Calculations on a neutral Cu vacancy defect in a sheet of copper aluminum telluride (CuAlTe₂) (36-atom cell, from the pure elements) with HSE06 hybrid DFT (remark: doubtful: it includes the strain energy of another functional's geometry) yield a formation energy E_f of 0.73 eV.
With DFT (PBEsol), we obtain for a neutral O vacancy defect (next to 3 Mg and 1 Ti) in Mg₄TiSiO₈ [C2/m] (28-atom cell, from the pure elements) a formation energy E_f of 6.26 eV.
With DFT (PBEsol), we obtain for a neutral Si vacancy defect (site 3 of 3) in Y₂Ir₃GaSi₄ [P-4m2] (30-atom cell, from the pure elements) (remark: doubtful: a label or description may not fit the structure that was computed) a formation energy E_f of 1.42 eV.
Calculations on a neutral La vacancy (next to 1 Ge, 2 P and 3 Te) in La4GePTe2 [P2/m] (32-atom cell, from the pure elements) with r2SCAN meta-GGA yield a formation energy E_f of 3.96 eV.
Calculations on a neutral Al vacancy defect (7-fold site) in CaFe₂Al₃ [Cmcm] (24-atom cell, from the pure elements) with r2SCAN meta-GGA yield a formation energy E_f of 2.38 eV.
Calculations on a neutral S self-interstitial in Cs₂CdS₂ [Ibam] (50-atom cell, from the pure elements) with DFT (PBEsol) yield a formation energy E_f of 0.21 eV.
Calculations on a neutral W vacancy defect in NbWCr₂ [P4/mmm] (32-atom cell, from the pure elements) with DFT (PBEsol) yield a formation energy E_f of 4.75 eV.
Calculations on a neutral Al vacancy defect in LaPd₅Al₂ [I4/mmm] (32-atom cell, from the pure elements) with r2SCAN+D3(BJ)-ATM+SOC (remark: doubtful: it includes the strain energy of another functional's geometry) yield a formation energy E_f of 2.60 eV.
Calculations on a neutral H interstitial in Sr3Ca2Al5Sn [P-6m2] (33-atom cell, from the pure elements) with LAK (remark: doubtful: it includes the strain energy of another functional's geometry) yield a formation energy E_f of -0.29 eV.
With HSE06 hybrid DFT, we obtain for a neutral Te vacancy (site 2 of 2) in Li2In2STe3 [C2] (32-atom cell, from the pure elements) a formation energy E_f of 2.07 eV.
Calculations on a neutral S self-interstitial in Cd₂ZnS₃ [Pmn2₁] (24-atom cell, from the pure elements) with optB86b-vdW (remark: doubtful: it includes the strain energy of another functional's geometry) yield a formation energy E_f of 1.47 eV.
Calculations on a neutral Al-on-Au antisite in Y₃Au₂Al [P4/mmm] (24-atom cell, from the pure elements) with PET-OMAD-S (machine-learned potential) yield a formation energy E_f of 0.99 eV.